First-principles data

We ran LAK on r2SCAN geometries on an O atom (bonded to 4 In; 3.28 Å from the defect) at an O vacancy (charge 0; the missing O was bonded to 4 In; nearest metals In at 1.8 Å, In at 1.9 Å, In at 2.2 Å, In at 2.9 Å and In at 3.5 Å) in amorphous In<sub>2</sub>O<sub>3</sub> (a-In<sub>2</sub>O<sub>3</sub>) (remark: such values missed their lab check; a learned potential made the glass; it may ionize in a larger cell) and found that its ¹⁷O quadrupole coupling C_Q (eQV_zz/h) is 2.54 MHz.

We ran LAK on r2SCAN geometries on an O atom (bonded to 1 In and 2 Ga; 2.92 Å from the defect) at an O vacancy holding two H (charge 0; as two H on metals; the missing O was bonded to 1 In and 2 Ga; nearest metals Ga at 2.1 Å, In at 2.1 Å, Ga at 2.4 Å, Ga at 3.2 Å and In at 3.7 Å) in amorphous InGaZnO_x (In/Ga/Zn molar ratio 3/2/1) (remark: such values missed their lab check; a learned potential made the glass) and found that its ¹⁷O quadrupole coupling C_Q (eQV_zz/h) is 4.86 MHz.

When an O atom (bonded to 3 Zn; 3.90 Å from the defect) at interstitial H (charge +1; as a hydroxyl; nearest metals Zn at 2.4 Å, Zn at 2.4 Å, Zn at 2.6 Å, Ga at 2.8 Å and Zn at 2.8 Å) in amorphous InGaZnO_x (In/Ga/Zn molar ratio 1/3/6) is calculated with HSE06 on r2SCAN geometries (remark: such values missed their lab check; a learned potential made the glass; includes a lasting rearrangement of the glass), the ¹⁷O quadrupole coupling C_Q (eQV_zz/h) is 3.83 MHz.

When an O atom (bonded to 1 In, 2 Ga and 1 Zn; 2.58 Å from the defect) at interstitial H (charge +1; as a hydroxyl; nearest metals Zn at 2.4 Å, Ga at 2.4 Å, Zn at 2.6 Å, In at 2.7 Å and Ga at 2.8 Å) in amorphous InGaZnO_x (In/Ga/Zn molar ratio 1/1/4) is calculated with r2SCAN meta-GGA (remark: such values missed their lab check; a learned potential made the glass; includes a lasting rearrangement of the glass), the ¹⁷O quadrupole coupling C_Q (eQV_zz/h) is -2.28 MHz and the asymmetry parameter of the nuclear quadrupole interaction is 0.74.

We ran LAK on r2SCAN geometries on an O atom (bonded to 2 Ga and 1 Zn; to 2 Ga and 2 Zn without the defect; 3.12 Å from the defect) at interstitial H (charge -1; as H on metal; nearest metals Ga at 1.5 Å, Ga at 2.6 Å, Zn at 2.9 Å, Zn at 3.0 Å and Ga at 3.1 Å) in amorphous Ga-Zn oxide (Ga:Zn = 1:2) (remark: such values missed their lab check; a learned potential made the glass; usually not the lowest form at this charge; includes a lasting rearrangement of the glass) and found that its ¹⁷O quadrupole coupling C_Q (eQV_zz/h) is 6.30 MHz.

When an O atom (bonded to 3 Ga; 2.58 Å from the defect) at an O vacancy holding two H (charge 0; as two H on metals; the missing O was bonded to 3 Ga; nearest metals Ga at 1.6 Å, Ga at 2.0 Å, Ga at 2.1 Å, Ga at 3.0 Å and Ga at 3.6 Å) in amorphous Ga<sub>2</sub>O<sub>3</sub> (a-Ga<sub>2</sub>O<sub>3</sub>) is calculated with HSE06 on r2SCAN geometries (remark: such values missed their lab check; a learned potential made the glass), the ¹⁷O quadrupole coupling C_Q (eQV_zz/h) is 5.59 MHz.

We ran LAK on r2SCAN geometries on an O atom (bonded to 1 In and 3 Ga; 2.41 Å from the defect) at interstitial H (charge +1; as a hydroxyl; nearest metals Ga at 2.4 Å, Ga at 2.5 Å, In at 2.5 Å, Ga at 2.6 Å and In at 2.8 Å) in amorphous In-Ga mixed oxide with a molar In-to-Ga ratio of 1:2 (remark: such values missed their lab check; a learned potential made the glass) and found that its ¹⁷O quadrupole coupling C_Q (eQV_zz/h) is 2.55 MHz.

When an O atom (bonded to 4 In; 3.48 Å from the defect) at interstitial H (charge -1; as a hydroxyl; nearest metals In at 2.6 Å, In at 2.6 Å, In at 2.7 Å, In at 2.8 Å and In at 3.1 Å) in amorphous InGaZnO_x (In/Ga/Zn molar ratio 10/1/1) is calculated with r2SCAN meta-GGA (remark: such values missed their lab check; a learned potential made the glass; it may ionize in a larger cell; metals trap two of the electrons, and in HSE06 such forms are almost never as stable as charge +1), the ¹⁷O quadrupole coupling C_Q (eQV_zz/h) is 1.67 MHz and the asymmetry parameter of the nuclear quadrupole interaction is 0.46.

We ran LAK on r2SCAN geometries on an O atom (bonded to 1 In and 1 Ga; to 1 In and 2 Ga without the defect; 2.45 Å from the defect) at an O vacancy with two H 4.2 and 7.2 Å away (charge +2; as one H on metal and a hydroxyl; the missing O was bonded to 3 Ga; the metals nearest to the vacant site are Ga at 1.9 Å, Ga at 2.2 Å, Ga at 2.3 Å, Ga at 3.0 Å and Ga at 3.0 Å) in amorphous In-Ga oxide (In:Ga = 1:5) (remark: such values missed their lab check; a learned potential made the glass) and found that its ¹⁷O quadrupole coupling C_Q (eQV_zz/h) is 5.15 MHz.

We ran r2SCAN meta-GGA on an O atom (bonded to 3 In; to 4 In without the defect; 2.90 Å from the defect) at an O vacancy with one H 2.1 Å away (charge -1; as H on metal; the missing O was bonded to 2 In and 2 Zn; the metals nearest to the vacant site are Zn at 1.7 Å, In at 2.0 Å, Zn at 2.3 Å, In at 2.6 Å and Zn at 2.6 Å) in amorphous In-Zn mixed oxide with a molar In-to-Zn ratio of 1:3 (remark: such values missed their lab check; a learned potential made the glass; it may ionize in a larger cell; metals trap two of the electrons, and in HSE06 such forms are almost never as stable as charge +1) and found that its ¹⁷O quadrupole coupling C_Q (eQV_zz/h) is 4.35 MHz and its asymmetry parameter of the nuclear quadrupole interaction is 0.67.

We ran LAK on r2SCAN geometries on an O atom (bonded to 2 In and 2 Zn; 3.69 Å from the defect) at an O vacancy (charge +2; the missing O was bonded to 1 In, 2 Ga and 1 Zn; nearest metals Zn at 2.2 Å, Ga at 2.3 Å, Ga at 2.4 Å, In at 2.5 Å and Zn at 3.4 Å) in amorphous InGaZnO_x (In/Ga/Zn molar ratio 3/1/2) (remark: such values missed their lab check; a learned potential made the glass) and found that its ¹⁷O quadrupole coupling C_Q (eQV_zz/h) is -2.74 MHz.

We ran r2SCAN meta-GGA on an O atom (bonded to 3 Ga; 3.71 Å from the defect) at interstitial H (charge -1; as a hydroxyl; nearest metals Ga at 2.4 Å, Zn at 2.5 Å, Zn at 2.7 Å, Ga at 3.2 Å and Ga at 3.2 Å) in amorphous Ga-Zn mixed oxide with a molar Ga-to-Zn ratio of 2:1 (remark: such values missed their lab check; a learned potential made the glass; metals trap two of the electrons) and found that its ¹⁷O quadrupole coupling C_Q (eQV_zz/h) is 4.94 MHz and its asymmetry parameter of the nuclear quadrupole interaction is 0.21.

When an O atom (bonded to 2 In and 2 Zn; 3.05 Å from the defect) at interstitial H (charge -1; as H on metal; nearest metals Zn at 1.7 Å, Zn at 1.7 Å, Zn at 2.1 Å, In at 3.4 Å and Zn at 3.5 Å) in amorphous In-Zn oxide (In:Zn = 1:1) is calculated with r2SCAN meta-GGA (remark: such values missed their lab check; a learned potential made the glass; usually not the lowest form at this charge; includes a lasting rearrangement of the glass; the sign means little, as η is near 1), the ¹⁷O quadrupole coupling C_Q (eQV_zz/h) is 1.95 MHz and the asymmetry parameter of the nuclear quadrupole interaction is 0.90.

We ran HSE06 on r2SCAN geometries on an O atom (bonded to 1 Ga and 3 Zn; 3.23 Å from the defect) at an O vacancy holding two H (charge 0; as two H on metals; the missing O was bonded to 1 Ga and 3 Zn; nearest metals Ga at 1.8 Å, Zn at 2.0 Å, Zn at 2.7 Å, Zn at 2.8 Å and Zn at 3.1 Å) in amorphous Ga-Zn mixed oxide with a molar Ga-to-Zn ratio of 1:5 (remark: such values missed their lab check; a learned potential made the glass) and found that its ¹⁷O quadrupole coupling C_Q (eQV_zz/h) is 3.58 MHz.

When an O atom (bonded to 2 In and 1 Ga at 1.85 to 2.19 Å) in amorphous InGaZnO_x (In/Ga/Zn molar ratio 2/3/1) (quenched sample no. 3, free of defects) is calculated with r2SCAN with semicore states (remark: such values missed their lab check; a learned potential made the glass), the ¹⁷O quadrupole coupling C_Q (eQV_zz/h) is 5.84 MHz.

When an O atom (neighbours In at 2.08 Å (which has 5 O), Zn at 2.11 Å (4 O), In at 2.20 Å (5 O), In at 2.36 Å (6 O); 2.85 Å from the defect) at an O vacancy (charge 0; the missing O was bonded to 2 In and 1 Zn; nearest metals Zn at 1.7 Å, In at 2.1 Å, In at 2.5 Å, Zn at 2.7 Å and In at 3.0 Å) in amorphous In-Zn mixed oxide with a molar In-to-Zn ratio of 5:1 is calculated with LAK on r2SCAN geometries (remark: such values missed their lab check; a learned potential made the glass; it may ionize in a larger cell), the ¹⁷O quadrupole coupling C_Q (eQV_zz/h) is 3.36 MHz and the asymmetry parameter of the nuclear quadrupole interaction is 0.65.

We ran LAK on r2SCAN geometries on an O atom (bonded to 4 In; 3.53 Å from the defect) at an O vacancy holding one H (charge -1; as H on metal; the missing O was bonded to 4 In; nearest metals In at 1.7 Å, In at 2.4 Å, In at 2.5 Å, In at 2.5 Å and Zn at 2.8 Å) in amorphous In-Zn mixed oxide with a molar In-to-Zn ratio of 2:1 (remark: such values missed their lab check; a learned potential made the glass; it may ionize in a larger cell; metals trap two of the electrons, and in HSE06 such forms are almost never as stable as charge +1; includes a lasting rearrangement of the glass; the sign means little, as η is near 1) and found that its ¹⁷O quadrupole coupling C_Q (eQV_zz/h) is -2.38 MHz.

We ran LAK on r2SCAN geometries on an O atom (bonded to 1 In and 2 Ga at 1.86 to 2.15 Å) (the higher in coupling of 2 such) in amorphous In-Ga mixed oxide with a molar In-to-Ga ratio of 2:1 (quenched sample no. 4, free of defects) (remark: such values missed their lab check; a learned potential made the glass) and found that its ¹⁷O quadrupole coupling C_Q (eQV_zz/h) is 5.93 MHz.

When an O atom (of a hydroxyl; neighbours Ga at 1.93 Å (which has 3 O), In at 2.27 Å (6 O), Zn at 2.28 Å (5 O); H at 1.004 Å; 1.0 Å from the defect) at interstitial H (charge -1; as a hydroxyl; nearest metals Zn at 2.5 Å, In at 2.6 Å, In at 2.6 Å, Ga at 2.6 Å and In at 2.9 Å) in amorphous InGaZnO_x (In/Ga/Zn molar ratio 3/1/1) is calculated with r2SCAN meta-GGA (remark: such values missed their lab check; a learned potential made the glass; metals trap two of the electrons, and in HSE06 such forms are almost never as stable as charge +1; includes a lasting rearrangement of the glass), the ¹⁷O quadrupole coupling C_Q (eQV_zz/h) is -4.14 MHz and the asymmetry parameter of the nuclear quadrupole interaction is 0.55.

When an O atom (of a hydroxyl; neighbours Ga at 1.87 Å (which has 5 O), Ga at 2.03 Å (4 O); H at 0.970 Å; 0.97 Å from the defect) at interstitial H (charge -1; as a hydroxyl; nearest metals Ga at 2.4 Å, Ga at 2.6 Å, Ga at 2.7 Å, Zn at 3.0 Å and Ga at 3.2 Å) in amorphous Ga-Zn mixed oxide with a molar Ga-to-Zn ratio of 5:1 is calculated with r2SCAN meta-GGA (remark: such values missed their lab check; a learned potential made the glass; metals trap two of the electrons), the ¹⁷O quadrupole coupling C_Q (eQV_zz/h) is -6.69 MHz and the asymmetry parameter of the nuclear quadrupole interaction is 0.82.

When an O atom (bonded to 4 In; 3.19 Å from the defect) at an O vacancy holding one H (charge +1; as H on metal; the missing O was bonded to 2 In, 1 Ga and 1 Zn; nearest metals Ga at 1.9 Å, In at 2.3 Å, Zn at 2.5 Å, In at 2.7 Å and In at 3.9 Å) in amorphous InGaZnO_x (In/Ga/Zn molar ratio 4/1/1) is calculated with HSE06 on r2SCAN geometries (remark: such values missed their lab check; a learned potential made the glass), the ¹⁷O quadrupole coupling C_Q (eQV_zz/h) is 2.09 MHz.

When an O atom (bonded to 3 In; to 4 In without the defect; 3.99 Å from the defect) at interstitial H (charge -1; as a hydroxyl; nearest metals In at 2.5 Å, In at 2.5 Å, In at 2.6 Å, In at 2.8 Å and In at 3.2 Å) in amorphous In-Ga mixed oxide with a molar In-to-Ga ratio of 3:1 is calculated with r2SCAN meta-GGA (remark: such values missed their lab check; a learned potential made the glass; metals trap two of the electrons, and in HSE06 such forms are almost never as stable as charge +1; includes a lasting rearrangement of the glass), the ¹⁷O quadrupole coupling C_Q (eQV_zz/h) is -2.07 MHz and the asymmetry parameter of the nuclear quadrupole interaction is 0.64.

When an O atom (bonded to 4 Zn; 3.85 Å from the defect) at interstitial H (charge -1; as H on metal; nearest metals Zn at 1.8 Å, In at 2.0 Å, Zn at 2.8 Å, Zn at 3.0 Å and In at 3.0 Å) in amorphous In-Zn mixed oxide with a molar In-to-Zn ratio of 1:2 is calculated with HSE06 on r2SCAN geometries (remark: such values missed their lab check; a learned potential made the glass; usually not the lowest form at this charge; the sign means little, as η is near 1), the ¹⁷O quadrupole coupling C_Q (eQV_zz/h) is 2.01 MHz.

We ran r2SCAN meta-GGA on an O atom (bonded to 3 In; to 4 In without the defect; 2.98 Å from the defect) at an O vacancy holding one H (charge -1; as H on metal; the missing O was bonded to 2 In and 2 Zn; nearest metals Zn at 1.7 Å, Zn at 2.0 Å, In at 2.1 Å, In at 2.1 Å and In at 3.1 Å) in amorphous InGaZnO_x (In/Ga/Zn molar ratio 1/1/2) (remark: such values missed their lab check; a learned potential made the glass; it may ionize in a larger cell; metals trap two of the electrons, and in HSE06 such forms are almost never as stable as charge +1) and found that its ¹⁷O quadrupole coupling C_Q (eQV_zz/h) is 5.51 MHz and its asymmetry parameter of the nuclear quadrupole interaction is 0.55.

We ran LAK on r2SCAN geometries on an O atom (bonded to 3 Ga; 2.90 Å from the defect) at an O vacancy (charge +2; the missing O was bonded to 1 Ga and 2 Zn; nearest metals Zn at 2.5 Å, Zn at 2.5 Å, Ga at 2.8 Å, Ga at 3.1 Å and Ga at 3.4 Å) in amorphous Ga-Zn mixed oxide with a molar Ga-to-Zn ratio of 1:1 (remark: such values missed their lab check; a learned potential made the glass; includes a lasting rearrangement of the glass) and found that its ¹⁷O quadrupole coupling C_Q (eQV_zz/h) is 4.83 MHz.

When an O atom (bonded to 2 In and 2 Ga at 1.97 to 2.17 Å) in amorphous InGaZnO_x (In/Ga/Zn molar ratio 1/4/1) (quenched sample no. 4, free of defects) is calculated with r2SCAN with semicore states (remark: such values missed their lab check; a learned potential made the glass; the sign means little, as η is near 1), the ¹⁷O quadrupole coupling C_Q (eQV_zz/h) is -1.61 MHz.

We ran r2SCAN meta-GGA on an O atom (bonded to 1 In and 2 Zn; to 2 In and 2 Zn without the defect; 3.91 Å from the defect) at interstitial H (charge -1; as H on metal; nearest metals Zn at 1.7 Å, In at 1.9 Å, Zn at 2.2 Å, Zn at 3.3 Å and In at 3.5 Å) in amorphous InGaZnO_x (In/Ga/Zn molar ratio 5/1/6) (remark: such values missed their lab check; a learned potential made the glass; usually not the lowest form at this charge) and found that its ¹⁷O quadrupole coupling C_Q (eQV_zz/h) is 3.51 MHz and its asymmetry parameter of the nuclear quadrupole interaction is 0.63.

When an O atom (bonded to 3 In; 2.44 Å from the defect) at an O vacancy holding one H (charge -1; as H on metal; the missing O was bonded to 4 In; nearest metals In at 1.8 Å, In at 1.9 Å, In at 2.1 Å, In at 2.8 Å and Ga at 3.7 Å) in amorphous InGaZnO_x (In/Ga/Zn molar ratio 5/1/3) is calculated with r2SCAN meta-GGA (remark: such values missed their lab check; a learned potential made the glass; it may ionize in a larger cell; metals trap two of the electrons, and in HSE06 such forms are almost never as stable as charge +1), the ¹⁷O quadrupole coupling C_Q (eQV_zz/h) is 5.10 MHz and the asymmetry parameter of the nuclear quadrupole interaction is 0.10.

When an O atom (neighbours Ga at 1.96 Å (which has 5 O), In at 2.11 Å (6 O), In at 2.19 Å (6 O), In at 2.27 Å (5 O); 2.09 Å from the defect) at an O vacancy (charge 0; the missing O was bonded to 2 In and 2 Ga; nearest metals Ga at 1.3 Å, In at 1.9 Å, In at 2.2 Å, Ga at 2.6 Å and Ga at 3.6 Å) in amorphous In-Ga oxide (In:Ga = 1:1) is calculated with LAK on r2SCAN geometries (remark: such values missed their lab check; a learned potential made the glass; the sign means little, as η is near 1), the ¹⁷O quadrupole coupling C_Q (eQV_zz/h) is -2.83 MHz and the asymmetry parameter of the nuclear quadrupole interaction is 0.96.

We ran LAK on r2SCAN geometries on an O atom (bonded to 2 In, 1 Ga and 1 Zn at 1.97 to 2.17 Å) in amorphous InGaZnO_x (In/Ga/Zn molar ratio 1/2/1) (quenched sample no. 8, free of defects) (remark: such values missed their lab check; a learned potential made the glass) and found that its ¹⁷O quadrupole coupling C_Q (eQV_zz/h) is 2.33 MHz.

When an O atom (bonded to 4 Zn; 3.55 Å from the defect) at an O vacancy (charge 0; the missing O was bonded to 3 In and 1 Zn; nearest metals In at 2.2 Å, In at 2.3 Å, Zn at 2.4 Å, Zn at 3.2 Å and Zn at 3.2 Å) in amorphous In-Ga-Zn oxide (In:Ga:Zn = 2:1:3) is calculated with LAK on r2SCAN geometries (remark: such values missed their lab check; a learned potential made the glass; it may ionize in a larger cell; includes a lasting rearrangement of the glass), the ¹⁷O quadrupole coupling C_Q (eQV_zz/h) is 1.72 MHz.

When an O atom (bonded to 1 Ga and 2 Zn; 2.98 Å from the defect) at interstitial H (charge -1; as H on metal; nearest metals Ga at 1.7 Å, In at 1.8 Å, Zn at 3.0 Å, In at 3.0 Å and Zn at 3.1 Å) in amorphous In-Ga-Zn oxide (In:Ga:Zn = 2:1:2) is calculated with HSE06 on r2SCAN geometries (remark: such values missed their lab check; a learned potential made the glass; usually not the lowest form at this charge; includes a lasting rearrangement of the glass), the ¹⁷O quadrupole coupling C_Q (eQV_zz/h) is 2.74 MHz.